Simulation summary

RbNaI2O6 (Pm, No. 6) by r2SCAN meta-GGA -> hole eff. mass (directional harmonic avg.) 0.613 m₀
LaAgOSe (P4/nmm) by DFT-LDA -> hole eff. mass (directional harmonic avg.) 0.436 m₀
BaPdBi2O6 (R3, No. 146) by r2SCAN+D3(BJ)-ATM -> hole eff. mass (directional harmonic avg.) 1.804 m₀
ordered KI0.5Br1.5 (C2/m, No. 12) by r2SCAN meta-GGA (remark: doubtful) -> hole eff. mass (directional harmonic avg.) 3.073 m₀
MgAl2B2O7 (R32, No. 155) by DFT (PBEsol) (remark: doubtful) -> hole eff. mass (directional harmonic avg.) 3.780 m₀
MgSnSe3 (R-3, No. 148) by GLLB-SC -> hole eff. mass (directional harmonic avg.) 0.706 m₀
AlGaSe3 (Cc, No. 9) by WC -> hole eff. mass (directional harmonic avg.) 0.454 m₀
ordered Mg0.8Zn0.2S (R-3m, No. 166) by AM05 -> hole eff. mass (directional harmonic avg.) 0.865 m₀
KHI2 (R-3m) by optPBE-vdW -> hole eff. mass (directional harmonic avg.) 0.947 m₀, elastic tensor component C11 7.94 GPa, elastic tensor component C12 7.01 GPa, elastic tensor component C13 9.11 GPa, elastic tensor component C33 22.61 GPa
Sr3Bi2O4Te2 (R-3m, No. 166) by rVV10 -> hole eff. mass (directional harmonic avg.) 0.221 m₀, Voigt–Reuss–Hill shear modulus 21.12 GPa, E_Hill 55.56 GPa, elastic tensor component C11 104.8 GPa, elastic tensor component C12 47.74 GPa
SrPbAlNbO6 (F-43m, No. 216) by LAK (remark: doubtful) -> hole eff. mass (directional harmonic avg.) 1.439 m₀
SrCa3Sn2O8 (Pm, No. 6) by DFT (PBEsol) (remark: doubtful) -> hole eff. mass (directional harmonic avg.) 2.365 m₀